DFT results

## orthorhombic La2CuAg2 [Amm2, No. 38]
r2SCAN results
optical reflectivity R at 450 nm: 41 %
optical reflectivity R at 550 nm: 56 %
optical reflectivity R at 633 nm: 66 %
optical reflectivity R at 650 nm: 68 %